{"formula": "(010)-oriented ordered BeGe0.5Si0.5N2 surface", "sg": "Pmn2_1, no. 31", "xc": "r2SCAN", "surface energy [J/m2]": 1.28}
{"formula": "thulium borate", "sg": "R-3c, no. 167", "xc": "HSE06", "remark": "4f levels left out", "calculated band gap [eV]": 7.10}
{"formula": "(112)-oriented LiGaGeSe4 surface", "sg": "I-4, no. 82", "xc": "r2SCAN+rVV10", "surface energy [J/m2]": 0.66}
{"formula": "Mo5B6", "sg": "Cmmm, no. 65", "xc": "r2SCAN", "depth of absorption at 30.4 nm by TDDFT [nm]": 8.4, "depth of absorption at 58.4 nm by TDDFT [nm]": 5.9, "reflectance at 30.4 nm by TDDFT [%]": 2.29, "reflectance at 58.4 nm by TDDFT [%]": 41.3}